Simulation summary

At the transition-state theory on rev-vdW-DF2//r2SCAN+rVV10 level, HfCl4 adsorbed on a full inhibitor layer of benzenethiol (bound by PhSH + NH2* → C6H5S* + NH3; 3.4 per nm²) on amorphous Si3N4 with 4.3 NH2 and 4.3 NH per nm² (1.16 nm² cell, gas at 10 Pa) (remark: not checked against measurements; one patch of a glass that a learned potential made; the slab has a lower form; with estimated vibrations) shows a log10(equilibrium coverage) of the molecularly adsorbed species at 250 °C, as a fraction of sites and with reactions neglected of -9.6.
According to transition-state theory on r2SCAN+rVV10, tricarbonyl(trimethylenemethane)ruthenium adsorbed on a full inhibitor layer of N,N-dimethylaniline (bound by PhNMe2 → C8H10N* + ½ H2; 1.9 per nm²) on bare ruthenium(0001) (1.57 nm² surface unit cell, gas-phase pressure of 10 Pa) (remark: not checked against measurements; with estimated vibrations) has a log10(equilibrium coverage) of the molecularly adsorbed species at 250 °C, as a fraction of sites and with reactions neglected of -8.6.
According to transition-state theory on optB88-vdW//r2SCAN+rVV10, MoO2Cl2 adsorbed on a full inhibitor layer of benzaldehyde (bound by benzaldehyde → C7H5O* + ½ H2; 2.0 per nm²), less one molecule per cell, on bare Mo(110) (1.54 nm² cell, gas at 10 Pa) (remark: not checked against measurements; with estimated vibrations) has a log10(equilibrium coverage) of the molecularly adsorbed species at 400 °C, as a fraction of sites and with reactions neglected of 0.0.
According to transition-state theory on ωB97M-V//r2SCAN+rVV10, benzotriazole adsorbed on amorphous SiO2 with 4.1 OH per nm² (1.45 nm² cell, gas at 10 Pa) (remark: not checked against measurements; one patch of a glass that a learned potential made; the slab has a lower form) has a log10(equilibrium coverage) of the molecularly adsorbed species at 250 °C, as a fraction of sites and with reactions neglected of -1.6.
According to transition-state theory on rev-vdW-DF2//r2SCAN+rVV10, methoxo(methyl)bis(methylcyclopentadienyl)hafnium adsorbed on a full inhibitor layer of butylphosphonic acid (bound by BuPO3H2 → PC4H10O3* + ½ H2; 5.4 per nm²) on bare tungsten(110) (1.48 nm² surface unit cell, gas-phase pressure of 10 Pa) (remark: not checked against measurements; with estimated vibrations) has a log10(equilibrium coverage) of the molecularly adsorbed species at 250 °C, as a fraction of sites and with reactions neglected of -10.5.
According to transition-state theory on rev-vdW-DF2//r2SCAN+rVV10, (cyclopentadienyl)tris(dimethylamido)hafnium adsorbed on a full inhibitor layer of butanoic acid (bound by nPrCOOH + OH* → C4H7O2* + H2O; 5.0 per nm²), less one molecule per cell, on amorphous HfO2 surface bearing 6.7 OH groups per nm² (1.19 nm² surface unit cell, gas-phase pressure of 10 Pa) (remark: not checked against measurements; one patch of a glass that a learned potential made; with estimated vibrations) has a log10(equilibrium coverage) of the molecularly adsorbed species at 250 °C, as a fraction of sites and with reactions neglected of -8.3.
At the transition-state theory on rev-vdW-DF2//r2SCAN+rVV10 level, MoOCl4 adsorbed on a full inhibitor layer of acetic acid (bound by AcOH → C2H3O2* + ½ H2; 5.6 per nm²) on bare TiN(100) (1.78 nm² cell, gas at 10 Pa) (remark: not checked against measurements; each molecule is taken to wait as the bound ion; the adsorbed precursor is ionized, so this holds only at about one per cell; with estimated vibrations) shows a log10(equilibrium coverage) of the molecularly adsorbed species at 400 °C, as a fraction of sites and with reactions neglected of -0.8.
According to transition-state theory on HSE06-D3(BJ)//r2SCAN+rVV10, tetrakis(ethylmethylamido)hafnium adsorbed on amorphous WO3 slab with a surface OH density of 4.1 per nm², modeling the native oxide on tungsten (1.46 nm² surface unit cell, gas-phase pressure of 10 Pa) (remark: not checked against measurements; one patch of a glass that a learned potential made) has a log10(equilibrium coverage) of the molecularly adsorbed species at 250 °C, as a fraction of sites and with reactions neglected of -1.9.
At the transition-state theory on HSE06-D3(BJ)//r2SCAN+rVV10 level, bis(ethylcyclopentadienyl)ruthenium adsorbed on a full inhibitor layer of acetylacetone (enol) (bound by Hacac + OH* → C5H7O2* + H2O; 3.6 per nm²) on amorphous Al2O3 with 7.2 OH per nm² (1.11 nm² cell, gas at 10 Pa) (remark: not checked against measurements; crowded by its periodic images; one patch of a glass that a learned potential made; the slab has a lower form; with estimated vibrations) shows a log10(equilibrium coverage) of the molecularly adsorbed species at 250 °C, as a fraction of sites and with reactions neglected of -7.8.
At the transition-state theory on optB88-vdW//r2SCAN+rVV10 level, tricarbonyl(2,3-dimethylbutadiene)ruthenium adsorbed on a full inhibitor layer of acetic acid (bound by AcOH → C2H3O2* + ½ H2; 6.7 per nm²) on bare copper(111) (1.48 nm² surface unit cell, gas-phase pressure of 10 Pa) (remark: not checked against measurements; with estimated vibrations) shows a log10(equilibrium coverage) of the molecularly adsorbed species at 250 °C, as a fraction of sites and with reactions neglected of -10.0.
According to transition-state theory on r2SCAN+rVV10, HfCl4 adsorbed on Cu2O(100) with 5.6 bridging OH per nm² (a model of copper's native oxide) (1.43 nm² cell, gas at 10 Pa) (remark: not checked against measurements) has a log10(equilibrium coverage) of the molecularly adsorbed species at 250 °C, as a fraction of sites and with reactions neglected of 0.0.
At the transition-state theory on r2SCAN+rVV10 level, MoO2Cl2 adsorbed on a full inhibitor layer of aniline (bound by aniline → aniline*; 1.8 per nm²) on bare platinum(111) (1.67 nm² surface unit cell, gas-phase pressure of 10 Pa) (remark: not checked against measurements; with estimated vibrations) shows a log10(equilibrium coverage) of the molecularly adsorbed species at 400 °C, as a fraction of sites and with reactions neglected of -2.6.